A sheet of NbO2 was studied in GGA-PBEsol, where its density of states N(E) averaged over approximately E_F ± 0.2 eV equals 0.747 states/eV per atom.
Within LDA, In2GaNAs2 in Imm2 is found to have a density of states N(E) averaged over approximately E_F ± 0.2 eV of 0.111 states/eV per atom.
Within PBE+D3(BJ), Li2InSb in P4/mmm (+2.4% biaxial strain in the (001) plane) is found to have a density of states N(E) averaged over approximately E_F ± 0.2 eV of 0.305 states/eV per atom.
Hf2TiNbN4 in Pmmm (+1% biaxial strain in the (100) plane) was studied in RPBE, where its density of states N(E) averaged over approximately E_F ± 0.2 eV equals 0.392 states/eV per atom.